First-principles data

Within DFT-r2SCAN, Fe on B's site in BN in F-43m (charge +1) is found to have an iron–nitrogen distance for the 4 closest nitrogen neighbors of 1.74 angstrom and a harmonic iron–nitrogen stretch constant for the 4 closest nitrogen atoms of 23.9 eV/Å².

The point defect Fe_Si in beta-silicon nitride (q = -2, 4 unpaired spins) was studied in DFT-r2SCAN, where its iron–nitrogen distance for the 2 closest nitrogen neighbors equals 1.94 angstrom, its harmonic iron–nitrogen stretch constant for the 2 closest nitrogen atoms equals 9.1 eV/Å², its separation between iron and its 3rd closest neighbouring nitrogen atom equals 1.94 angstrom, its spring constant for stretching between iron and the 3rd closest nitrogen atom equals 10.1 eV/Å², its Fe–N distance (4th nearest N atom) equals 1.96 angstrom and its Fe–N stretching force constant for the 4th nearest N atom equals 8.3 eV/Å².

The point defect Fe_Ga in wurtzite gallium(III) nitride in P6₃mc, hexagonal (uncharged, 5 unpaired e⁻) was studied in DFT-HSE06, where its iron–nitrogen distance for the 4 closest nitrogen neighbors equals 1.97 angstrom and its harmonic iron–nitrogen stretch constant for the 4 closest nitrogen atoms equals 8.2 eV/Å².